amorphous In-Ga-Zn oxide (In:Ga:Zn = 10:1:1), O atom (bonded to 2 In and 1 Ga; 3.17 Å from the defect) at an O vacancy (charge 0; the missing O was bonded to 3 In; nearest metals In at 1.3 Å, In at 1.9 Å, In at 2.5 Å, In at 3.6 Å and In at 3.6 Å) by LAK on r²SCAN geometries (remark: such values missed their lab check; a learned potential made the glass; includes a lasting rearrangement of the glass) => nuclear quadrupole coupling constant C_Q of ¹⁷O 5.07 MHz
an O vacancy near the interface of amorphous SiO2 on amorphous InGaZnO4, 4.2 Å into the amorphous InGaZnO4 from interface 1, at a site bonded to 1 Ga + 2 In by HSE06 (remark: one site in one model; the glass itself may hold the carrier; a nearby site is lower; a lower state of another sort isn't counted; not converged with the cell's size; a lower structure may be missing; this method missed its lab check; includes rebonding) => configuration coordinate displacement ΔQ for the +2/0 transition 18.2 amu^½ Å
molybdenum (Im-3m, No. 229), free-standing 0.63 nm thick (100) film, 4 atomic layers, with 10.1 F atoms/nm² adsorbed in an ordered layer on the top face by PBEsol on rescaled r²SCAN geometries (remark: not checked against measurements) => [E(slab + n F) − E(slab) − (n/2) E(F2)]/n without ZPE -4.33 eV
an isolated pair of neutral O and Cl atoms, lowest electronic state found, relative to the separate atoms by scalar-relativistic MP2 (remark: not checked against measurements) => interatomic potential at 0.1 Å 10138.2 eV, interatomic potential at 0.125 Å 7122.4 eV, interatomic potential at 0.15 Å 5266.7 eV, interatomic potential at 0.2 Å 3142.6 eV, interatomic potential at 0.25 Å 1990.7 eV, interatomic potential at 0.3 Å 1316.4 eV
monoclinic HfO2 (P21/c), Y on Hf's site next to interstitial H, charge 0, C1 symmetry, atom: the defect's H, with 1 O, 1 Hf and 1 Y as neighbours by r2SCAN => ωE (stiffest axis, all other atoms clamped) 3422 1/cm, Einstein-oscillator wavenumber ν̃_E for one atom vibrating along its second-stiffest axis in an otherwise rigid lattice 869 1/cm, single-atom vibrational frequency in the softest direction with all other atoms frozen 736 1/cm
Al(C2H5)2Cl* dissociation to Al(C2H5)2* + Cl* on the NiAl(110) surface exposing both Al and Ni by RPBE//rev-vdW-DF2 (remark: this method puts whole depositions too far uphill) => reaction energy with each species adsorbed separately 0.24 eV
Si22C22O33H66 supercell representing low-k OSG (SiCOH) with one terminal methyl per Si, one He atom, at one cell's bottleneck, centred 1.73 Å from the nearest atom of the undisturbed glass, closest contact He to H 2.23 Å by PBE0-D3(BJ) on r²SCAN+rVV10 geometries (remark: not checked against measurements; the glass is a bond-switching model) => gas permeation barrier, taken as the maximum insertion energy along the easiest path through the glass with respect to the free gas 0.04 eV, percolation barrier for diffusion through the glass, measured from the deepest site 0.08 eV
one F atom replacing one O atom in amorphous In-Ga-Zn oxide (In:Ga:Zn atomic ratio 5:1:6), at an O site originally bonded to Zn at 1.90 Å, Zn at 1.93 Å, In at 2.09 Å by HSE06 (relaxed in HSE06) (remark: a learned potential made the glass; not checked against measurements; one site in one model; includes a lasting rearrangement of the glass) => ΔE for filling V_O with ½F2 (q = 0 → +1, EF = E_CBM, negative if favorable) -4.58 eV, ΔE for filling V_O with ½F2 (q = +2 → +1, EF = E_CBM, negative if favorable) -4.35 eV
amorphous indium gallium zinc oxide with an atomic ratio of In:Ga:Zn = 5:1:3, O atom (bonded to 1 In, 1 Ga and 1 Zn; 2.45 Å from the defect) at interstitial H (charge -1; as H on metal; nearest metals In at 2.0 Å, In at 2.1 Å, In at 2.3 Å, Zn at 2.8 Å and Ga at 3.4 Å) by HSE06 on r²SCAN geometries (remark: such values missed their lab check; a learned potential made the glass; usually not the lowest form at this charge) => nuclear quadrupole coupling constant C_Q of ¹⁷O 5.80 MHz
non-crystalline In-Ga oxide of metal composition In:Ga = 1:1, O atom (bonded to 2 In and 1 Ga; 3.74 Å from the defect) at an O vacancy (charge +2; the missing O was bonded to 1 In and 2 Ga; nearest metals Ga at 1.7 Å, Ga at 1.8 Å, In at 2.1 Å, Ga at 3.0 Å and Ga at 3.2 Å) by HSE06 on r²SCAN geometries (remark: such values missed their lab check; a learned potential made the glass) => nuclear quadrupole coupling constant C_Q of ¹⁷O 3.90 MHz
elemental rhodium, r2SCAN structure by r²SCAN + Boltzmann transport with a constant mean free path (remark: not checked against measurements) => transverse ordinary magnetoresistance Δρ/ρ0 (three-axis mean, B × mean free path = 100 T·nm) 0.71 %, transverse ordinary magnetoresistance Δρ/ρ0 (three-axis mean, B × mean free path = 1000 T·nm) 20 %, relative resistivity change from orbital motion in a longitudinal magnetic field, averaged over three axes at Bℓ = 100 T nm 0.43 %, relative resistivity change from orbital motion in a longitudinal magnetic field, averaged over three axes at Bℓ = 1000 T nm 9.5 %
interstitial Ca in a-C:H (36 at.% H), Fermi level at mid-gap by PBEsol on r²SCAN geometries (remark: not checked against measurements; the glass is a bond-switching model; charge or spin leaves the guest in some cells) => most stable charge state 1 e
InCl3 on low-cristobalite SiO2(101) with OSiMe3 and OH densities of 2.4 and 2.4 per nm², respectively, coverage 0.61 per nm², intact by rev-vdW-DF2//r²SCAN+rVV10 (remark: not checked against measurements; distant slab atoms move, so it may depend on the cell's size; one of several forms of this termination; counts from the monomer, though the vapour can be largely dimers) => E_slab+ads − E_slab − E_ads,free -0.92 eV
lone Cu adatom on the Pt-alloyed Ru(0001) surface, with Pt in 25% of top-layer sites by transition-state theory on RPBE with r²SCAN+rVV10's prefactor (remark: not checked against measurements; the added element's arrangement is assumed) => k_hop per path along the easiest direction (T = 25 °C) 2.3e+09 s⁻¹, k_hop per path along the easiest direction (T = 100 °C) 8.8e+09 s⁻¹, k_hop per path along the easiest direction (T = 250 °C) 4.1e+10 s⁻¹
gas-phase elimination of an atomic fluorine anion from TaFCl⁻ to leave TaCl by ωB97M-V//ωB97X-D3(BJ) (remark: not checked against measurements; includes a large, rough spin-orbit shift; a ground state's spin is unsure) => energy change on dissociation at 0 K 4.72 eV
vapor-phase Rh(SiH3)(CO) splitting into neutral Rh(SiH3) and CO fragments by PBE0-D3(BJ)//ωB97X-D3(BJ) (remark: not checked against measurements) => D_0 2.22 eV
gaseous Cr(CO)2, name: dicarbonylchromium by r²SCAN-D4//ωB97X-D3(BJ) (remark: not checked against measurements; lacks the spin-orbit correction) => vertical EA 0.88 eV
OH(ads) on Al3Sc(111), mixed Al–Sc termination, 1.16 nm² cell by rev-vdW-DF2 (remark: the surface itself rearranges) => work function at an adsorbate density of 14.6 nm⁻² 2.74 eV
wurtzite AlN with Mg replacing Al at the 180° domain wall on (10-10), the zigzag inversion boundary IDB*, at +2% biaxial strain across the polar axis, charge -1, one defect per 93 Å² of wall, wall moving held flat by HSE06 on r²SCAN+rVV10 geometries (remark: not checked against measurements) => energy barrier for moving the defect-free domain wall over the same wall area 2.491 eV
zinc-blende GaAs (F-43m), P on Ga's site by DD-RSH-CAM (remark: unreliable, as a larger cell changes the relaxation energy greatly) => mean phonon energy of the q → q − 1 electron-capture transition with q = +2 24 meV
gas-phase dissociative ionization e⁻ + LaCl2(NEtMe) → LaCl(NEtMe)⁺ + Cl + 2 e⁻ by ωB97M-V//ωB97X-D3(BJ) (remark: not checked against measurements) => minimum energy thermochemically required for the reaction at 0 K 10.50 eV
YAl3N4 (Cm, No. 8), Zn_{Al} defect, an ordered alloy, on the 2a site with 4 N neighbours at a mean 1.96 Å by DD-RSH-CAM (remark: this method missed its lab check on levels) => zero-phonon line energy E_ZPL for capture of an electron by the defect with charge 0 3.10 eV, Franck-Condon shift dFC for capture of an electron by a center of charge 0 0.74 eV, mean phonon energy of the q → q − 1 electron-capture transition with q = 0 64 meV, lower-bound Huang-Rhys factor for capture of an electron by the defect with charge 0 11.5, classical electron capture barrier for charge state 0 1.89 eV, emission peak energy for radiative electron capture in charge state 0 2.36 eV
amorphous InGaZnO4 with a low mass density of 4.75 g cm⁻³, Zn atom (bonded to 3 O and 1 H; to 3 O without the defect; 1.87 Å from the defect) at interstitial H (charge -1; as H on metal; nearest metals In at 1.9 Å, Zn at 1.9 Å, In at 2.3 Å, Ga at 3.1 Å and In at 3.3 Å) by LAK on r²SCAN geometries (remark: such values missed their lab check; a learned potential made the glass; usually not the lowest form at this charge; includes a lasting rearrangement of the glass; the sign means little, as η is near 1) => ⁶⁷Zn C_Q -36.1 MHz
amorphous indium gallium zinc oxide with an atomic ratio of In:Ga:Zn = 3:1:1, O atom (bonded to 3 In and 1 Ga at 1.84 to 2.35 Å), defect-free, quenched sample 2 by LAK on r²SCAN geometries (remark: such values missed their lab check; a learned potential made the glass; the sign means little, as η is near 1) => nuclear quadrupole coupling constant C_Q of ¹⁷O 1.53 MHz